Formula  Symmetry  System  Theory  Remark  Result
perovskite-phase SrTiO3 with Ba occupying 3 of the Sr sites in 4 formula units  -  lowest arrangement found, (001) film at +3% biaxial strain, space group Pmm2  r2SCAN+rVV10  not checked against measurements; for one orientation of the dopants  effective coordination number of Sr 11.1; largest displacement of Sr from its ideal site 0.22 Å; mean bond length of Ti 1.923 Å; shortest bond of Ti 1.842 Å; effective coordination number of Ti 4.7; largest displacement of Ti from its ideal site 0.25 Å
HfC  Fm-3m  H migration by the interstitial mechanism, no tunneling, under 1 bar of H2, as if the solution stayed dilute and no compound formed  r2SCAN+rVV10 + harmonic transition-state theory on rescaled r2SCAN geometries and vibrations  not checked against measurements  log10 of the permeability in atoms/(m s) (100 °C) -0.9; log10 of the permeability in atoms/(m s) (400 °C) 7.9; log10 of the permeability in atoms/(m s) (800 °C) 12.0
dissociation of adsorbed SiH2 into SiH* and H* on Si-terminated CoSi2(111)  -  -  RPBE//rev-vdW-DF2  not checked against measurements  reaction energy (each species adsorbed separately) -0.42 eV
4H-SiC  P6_3mc  N_i, 4H polytype, charge +2, spin 1/2, about Cs symmetry, nucleus: C with 4 Si at 1.84 to 1.90 Å, 3.66 Å from the atom with the most spin, mean of 4 alike  HSE06  -  principal ¹³C hyperfine value (smallest in size) 5.20 MHz; principal ¹³C hyperfine value (middle in size) 5.23 MHz; principal ¹³C hyperfine value (largest in size) 13.5 MHz; core-polarization part of the isotropic ¹³C hyperfine coupling -2.59 MHz
gaseous C3F6  -  name: hexafluoropropene  ωB97X-D3(BJ)  -  zero-point energy 0.946 eV
antipolar orthorhombic (Pbca) ZrO2 with Be on 9.38% of the cation sites and compensating vacancies on 4.69% of the O sites  -  stress-free, one quasi-random Zr29Be3O61 cell  HSE06 on r2SCAN+rVV10 geometries  not checked against measurements; a more distorted form of the stress-free polar phase is lower  energy relative to the polar Pca21 phase -21.9 meV per formula unit
zinc-blende SiGe  F-43m  interstitial Ta, an ordered alloy, in the lowest form on its migration path  HSE06  not checked against measurements  relaxation volume (charge +1, Fermi level at the valence band top) 11.4 Å³; relaxation volume (charge +1, Fermi level at the conduction band bottom) 8.6 Å³
a free-standing (111) film of 5 cation layers cut from polar orthorhombic (Pca21) Hf0.5Zr0.5O2  -  polar axis c, Hf and Zr in alternate planes, with 1 × (OH⁻ added on the positive face and H⁺ added on the negative face) per 45 Å² cell  r2SCAN+rVV10  not checked against measurements; sensitive to the arrangement of H  vacuum level at the polarization's positive face minus that at its negative face 0.54 eV; change in ionisation energy from the bare film (from the bulk band edge, mean of both faces) -0.62 eV
gaseous HfCpMe  -  name: (cyclopentadienyl)(methyl)hafnium  ωB97M-V//ωB97X-D3(BJ)  spin-contaminated  ground-state spin multiplicity 1
Si(100)-(2×1), with one H on each dimer atom  -  etch step (*Si)2(*SiH)SiH + Br2(g) → (*Si)2(*SiH)SiBr + HBr(g) (Br2 replacing H), 1.18 nm² cell  rev-vdW-DF2//r2SCAN+rVV10  not checked against measurements; other bonds change too  reaction energy (from the separated reactants to the separated products) -1.81 eV; reaction energy (from the separated reactants to the adsorbed products, before desorption) -2.01 eV; desorption energy of the gaseous product 0.20 eV
baddeleyite-type HfO2  -  Ti_Hf-V_O pair, charge 0, spin 1, on the O site with 3 Hf at a mean 2.08 Å, about C1 symmetry, nucleus: Ti with 6 O at 2.04 to 2.26 Å, part of the defect and with the most spin  PBEsol on HSE06 geometries  transition-metal guests' couplings missed their lab check; much of the isotropic part may be the PAW potential's error; the orbital term is left out, and may be large  isotropic ⁴⁷Ti hyperfine coupling a 6.43 MHz
amorphous InGaZnO4  -  O atom (neighbours Ga at 1.86 Å (which has 5 O), Ga at 2.01 Å (5 O), In at 2.11 Å (5 O); H at 2.21 Å; 2.21 Å from the defect) at an O vacancy holding one H (charge -1; as H on metal; the missing O was bonded to 1 In, 1 Ga and 1 Zn; nearest metals In at 1.5 Å, Ga at 1.6 Å, Ga at 2.6 Å, Ga at 3.5 Å and Ga at 3.6 Å)  LAK on r2SCAN geometries  such values missed their lab check; a learned potential made the glass; the structure isn't a minimum in HSE06; metals trap two of the electrons, and in HSE06 such forms are almost never as stable as charge +1; the sign means little, as η is near 1  quadrupole coupling C_Q of ¹⁷O -2.73 MHz; field-gradient asymmetry η 0.94
bond cleavage in SiH4* giving SiH3* + H* on Si-terminated C54-TiSi2(111) after preadsorption of 7.3 Cl atoms nm⁻²  -  simulation cell of 1.36 nm² in the surface plane  RPBE//rev-vdW-DF2  the surface itself rearranges; the layer rearranges into a lower form than its reference; the layer has a lower arrangement that the search missed; counts from the reactant's rearranged layer; the top may be too high, as its layer is in a higher form than the reactant's; may include a further rebuilding of the surface; the reactant is unbound in this method, so this means little  activation barrier from the adsorbed reactant 1.00 eV
tetragonal (P42/nmc) Hf0.5Zr0.5O2 with Y on 6.25% of the cation sites and compensating vacancies on 1.56% of the O sites  -  clamped to the polar phase's (111) plane at +3% biaxial strain, in its own lowest orientation, one quasi-random Hf15Zr15Y2O63 cell  r2SCAN+rVV10  the tetragonal cell is distorted, and is tetragonal only on average  effective coordination number of O 3.3; mean bond length of O 2.146 Å
reaction CO* → C* + O* on Al/Ni-terminated NiAl(110) precovered with 8.5 CO per nm²  -  simulation cell of 0.94 nm² in the surface plane  RPBE//rev-vdW-DF2  the barrier may be too high, as the path starts above the reactants' lowest state; the saddle has no imaginary mode on a rigid slab; the surface itself rearranges; the saddle is mainly another motion than the bond's breaking  energy of the transition state relative to the gas-phase reactant 2.36 eV; energy of the transition state less that on the clean surface, both relative to the gas 1.24 eV
w-Al0.75Sc0.25N:B with B at 8.33% of cation sites  -  (0001) epitaxial film, -1% biaxial strain, alloy modeled by one Al32Sc12B4N48 SQS  PBEsol  not checked against measurements  lattice constant a 3.179 Å; lattice constant c 5.002 Å